Computed values

1. PoSb₂Te₂ (space group R3̄m, #166): r2SCAN+D4 magnetic moment per atom 0.00 μB per atom
2. CsKSn₄Sr (space group R3m, #160): PBE magnetic moment per atom 0.00 μB per atom